First-principles data

At the MACE-MPA-0 (machine-learned potential) level, anatase TiO2 shows a formation enthalpy of -3.21 eV/atom. As measured, it has a formation enthalpy of -938.7 kJ/mol (anatase, 298.15 K).

According to r2SCAN meta-GGA, TlNiInF6 [P312] has an isotropic shear modulus μ (Hill approximation) of 13.51 GPa, a VRH Young's modulus of 36.44 GPa, a c11 of 76.27 GPa, a c12 of 45.68 GPa, a c13 of 28.16 GPa and a c33 of 38.98 GPa.

According to DFT-LDA, PtFe2B2 [#127] (in the unit cell of Fe2NiB2) has a net magnetization of 0.08 μ_B/atom.

According to DFT-LDA, GaCu2Mn [#225] (input cell with Fm-3m symmetry) has a theoretical E_g of 0.00 eV.

According to r2SCAN+rVV10, C14H10N4O4 [#2] (pressure: 0.5 GPa) has a theoretical minimum direct energy gap of 2.785 eV.

According to r2SCAN meta-GGA, TaCo [Pm-3m] (-2% biaxial strain in the (001) plane) (remark: not the ground state) has a net magnetization of 0.92 μ_B/atom.

At the MACE-MPA-0 (machine-learned potential) level, ordered Mg0.2Cd0.4Zn0.4O [#119] (-0.8% (001) biaxial strain) shows a total energy per atom referenced to zero strain of 0.456 meV/atom and an average in-plane stress (σ_xx + σ_yy)/2 (tensile > 0) of -0.650 GPa.

According to HSE06+D3, n-decane (C10H22) (pressure: 1.5 GPa) has a theoretical minimum direct energy gap of 8.341 eV.